At the DFT (PBEsol) level, tetragonal Hf$_{2}$FeAl (space group P4/mmm) shows a density of states within about 0.2 eV of the Fermi level of 0.614 states/eV per atom, a spin polarisation near the Fermi level of 51.37 %, a shear modulus (Hill average) of 42.06 GPa, a Young's modulus (Hill average) of 114.3 GPa, an elastic constant C11 of 212.1 GPa and an elastic constant C12 of 87.93 GPa. At the DFT (r2SCAN) level, cubic Cu$_{3}$HgTe$_{4}$ (space group P$\bar{4}$3m) shows a density of states within about 0.2 eV of the Fermi level of 0.582 states/eV per atom. According to DFT (LDA), trigonal HfSnPtTe$_{6}$ (space group P3m1) has a density of states within about 0.2 eV of the Fermi level of 0.367 states/eV per atom. At the hybrid DFT (HSE06) level, trigonal LiYbCu$_{2}$P$_{2}$ (space group P$\bar{3}$m1) shows a density of states within about 0.2 eV of the Fermi level of 0.373 states/eV per atom. At the DFT (PBEsol) level, orthorhombic Ir$_{2}$AlB (space group Cmcm) (on the lattice of Ir2GaB) shows a density of states within about 0.2 eV of the Fermi level of 0.257 states/eV per atom. At the DFT (r2SCAN) level, monoclinic Zr$_{4}$Cu (space group C2/m) shows a density of states within about 0.2 eV of the Fermi level of 1.023 states/eV per atom. At the DFT (PBEsol) level, hexagonal Zr$_{3}$Co$_{2}$Ga$_{3}$ (space group P$\bar{6}$2m) shows a density of states within about 0.2 eV of the Fermi level of 0.562 states/eV per atom. According to WC, trigonal VTaNbN$_{3}$ (space group P3m1) has a density of states within about 0.2 eV of the Fermi level of 0.595 states/eV per atom. According to DFT (LDA), Pt2CoAl4 (space group P4/mmm) has a density of states within about 0.2 eV of the Fermi level of 0.550 states/eV per atom, a spin polarisation near the Fermi level of -16.76 % and a largest spin moment on one atom of 0.575 μB. At the WC level, tetragonal VPd$_{6}$In (space group P4/mmm) (at 2.5 GPa) shows a density of states within about 0.2 eV of the Fermi level of 0.580 states/eV per atom, a spin polarisation near the Fermi level of 43.66 % and a largest spin moment on one atom of 0.601 μB. According to OFR2, LuCoGa5 (space group P4/mmm) (+1.6% uniaxial strain along [110]) has a density of states within about 0.2 eV of the Fermi level of 0.279 states/eV per atom. At the optPBE-vdW level, rhombohedral CuAgIrBr$_{6}$ (space group R3) (-1.2% biaxial strain in the (0001) plane) shows a density of states within about 0.2 eV of the Fermi level of 0.883 states/eV per atom. At the DFT (r2SCAN) level, tetragonal Mn$_{3}$Fe$_{3}$Pt$_{2}$Ni$_{2}$ (space group P4mm) (at 1.5 GPa) shows a density of states within about 0.2 eV of the Fermi level of 0.607 states/eV per atom, a spin polarisation near the Fermi level of -21.89 % and a largest spin moment on one atom of 3.813 μB. According to DFT (PBEsol), rock-salt NbC (space group Fm-3m) has a density of states within about 0.2 eV of the Fermi level of 0.357 states/eV per atom and a mean Fermi velocity of 8.203 10⁵ m/s. At the optB88-vdW level, CoPdSi4 (space group R-3m) shows a density of states within about 0.2 eV of the Fermi level of 0.185 states/eV per atom. At the WC level, hexagonal V$_{5}$AlC$_{2}$ (space group P$\bar{6}$m2) shows a density of states within about 0.2 eV of the Fermi level of 0.923 states/eV per atom. According to LAK, orthorhombic YNi$_{2}$Zn (space group Pmma) has a density of states within about 0.2 eV of the Fermi level of 0.678 states/eV per atom. According to TASK, tetragonal ordered NiGe$_{0.5}$Si$_{0.5}$ (space group P4/nmm) (+1.5% biaxial strain in the (001) plane) (remark: doubtful) has a density of states within about 0.2 eV of the Fermi level of 0.278 states/eV per atom. According to DFT (PBEsol), hexagonal NbAu$_{2}$ (space group P6/mmm) (-4.5% biaxial strain in the (11-20) plane, other dimensions held) has a density of states within about 0.2 eV of the Fermi level of 0.290 states/eV per atom, an energy relative to the unstrained cell of 124.2 meV/atom and a mean in-plane stress, positive in tension of -29.99 GPa. At the MS1 level, CuCdGe2As4 (space group I-4) (+2.4% biaxial strain in the (001) plane) (remark: doubtful: the average over energy may be far from the value at the Fermi level itself, and can even change the other way) shows a density of states within about 0.2 eV of the Fermi level of 0.471 states/eV per atom. At the DFT (PBEsol) level, tetragonal Fe$_{5}$Ga$_{4}$Si (space group P4/mmm) shows a density of states within about 0.2 eV of the Fermi level of 1.013 states/eV per atom, a spin polarisation near the Fermi level of -57.38 % and a largest spin moment on one atom of 0.751 μB. According to rev-vdW-DF2, TiTaW4 (space group F-43m) has a density of states within about 0.2 eV of the Fermi level of 0.542 states/eV per atom. At the DFT (r2SCAN) level, Mg2LuWO6 (space group C2/m) shows a density of states within about 0.2 eV of the Fermi level of 0.448 states/eV per atom. According to DFT (PBEsol), tetragonal Hf$_{4}$Fe$_{3}$Rh (space group P4/mmm) has a density of states within about 0.2 eV of the Fermi level of 0.587 states/eV per atom, a shear modulus (Hill average) of 67.91 GPa, a Young's modulus (Hill average) of 181.5 GPa, an elastic constant C11 of 283.8 GPa, an elastic constant C12 of 128.4 GPa and an elastic constant C13 of 140.5 GPa.